Computed values

According to r2SCAN+D3(BJ), TaTi2S2Se4 in Cm has an average Ti-site bond length (6 nearest neighbors) of 2.514 Å. At the HSE06 hybrid DFT level, In3S4 in Cmmm (on the lattice of Sc3S4) shows an electronic DOS in a window of about ±0.2 eV centered on the Fermi energy of 0.108 states/eV per atom. According to GLLB-SC, orthorhombic tridymite (SiO2) in No. 20 (remark: doubtful) has a hole effective mass (harmonic mean over directions) of 2.340 m_0. According to r2SCAN meta-GGA, BeCd3Se2Te2 in Pmm2 has a calculated minimum vertical band gap of 1.135 eV. According to PET-OMat-S (machine-learned potential), Sc2Fe9Ga in P4/mmm has a V/N of 13 A^3/atom. At the HSE06 hybrid DFT level, Ni3N2 in No. 167 (on the lattice of Cr3N2) shows an electronic DOS in a window of about ±0.2 eV centered on the Fermi energy of 0.368 states/eV per atom. At the PET-OMat-S (machine-learned potential) level, BaMoF6 in R-3 shows a V/N of 24 A^3/atom. At the r2SCAN+rVV10 level, PbAs in No. 12 shows a V/N of 30 A^3/atom. At the HSE06+D3 level, C10H10Cl2CdN6O2 in No. 2 shows a calculated E_gap of 3.9 eV. According to PET-MAD-S 1.6 (machine-learned potential), YSc4InN6 in No. 10 has a bulk modulus of 179 GPa. At the GGA-PBEsol level, CuTi2Sb3 in No. 115 (on the lattice of CuTa2Sb3) shows an electronic DOS in a window of about ±0.2 eV centered on the Fermi energy of 0.794 states/eV per atom, a Voigt–Reuss–Hill shear modulus of 58.37 GPa, a Young's modulus (Voigt–Reuss–Hill average) of 147.4 GPa, an elastic constant C11 of 167.7 GPa, an elastic constant C12 of 91.91 GPa and an elastic constant C13 of 60.81 GPa. At the GGA-PBEsol level, Cr3Ge in No. 194 shows a V/N of 12 A^3/atom. At the r2SCAN meta-GGA level, NiO2 in Fm-3m (remark: doubtful: it includes the strain energy of another functional's geometry) shows a ΔE_f of -0.3 eV/atom. According to DFT-LDA, Sn9Si7 in No. 156 (at 6 GPa) has an electronic DOS in a window of about ±0.4 eV centered on the Fermi energy of 0.171 states/eV per atom. At the PET-OMat-S (machine-learned potential) level, HfMo2Mn in No. 216 shows a ΔE_f of 0.0 eV/atom. At the PET-OMat-S (machine-learned potential) level, NiAg3Cu4 in No. 25 shows a Voigt–Reuss–Hill shear modulus of 31.40 GPa, a Young's modulus (Voigt–Reuss–Hill average) of 86.76 GPa, a polycrystalline Poisson's ratio ν (Hill average) of 0.382, a v_L (polycrystal) of 4.153 km s⁻¹, a transverse sound velocity v_t of the polycrystalline aggregate of 1.817 km s⁻¹ and a Debye temperature (elastic) of 254.1 K.